a shorted capacitor of tetragonal (P4mm) KNbO3 (001) between Rh(001) electrodes (17 cation planes thick, ending in NbO2, fcc Rh strained to fit the film, abrupt single-domain model, planes counted from the interface that the polarization points away from) was studied in r2SCAN+rVV10 (remark: not checked against measurements), where its out-of-plane polar cation-anion offset in cation plane 7 equals 0.12 Å, its out-of-plane polar cation-anion offset in cation plane 8 equals 0.07 Å, its out-of-plane polar cation-anion offset in cation plane 9 equals 0.12 Å, its out-of-plane polar cation-anion offset in cation plane 10 equals 0.07 Å, its out-of-plane polar cation-anion offset in cation plane 11 equals 0.12 Å and its out-of-plane polar cation-anion offset in cation plane 12 equals 0.07 Å.
Within rev-vdW-DF2//r2SCAN+rVV10, the reaction AlMe3 → C3H8Al* + H* (by C-H scission; AlMe3 = trimethylaluminium) at a full inhibitor layer of butanethiol (bound by BuSH → C4H9S* + ½ H2; 6.1 per nm²) on clean copper (111) surface (1.48 nm² of surface per supercell) (remark: not checked against measurements; a structure isn't fully relaxed; from a constrained structure, not a true saddle; includes a rearrangement of the surface; the inhibitors move aside, over an unknown barrier) is found to have a transition-state energy (relative to the separated reactants) of 3.05 eV, an activation barrier (from the adsorbed state) of 3.36 eV and a shift of the transition-state energy by the inhibitor (inhibited less uninhibited surface, each at its best site) of 2.72 eV.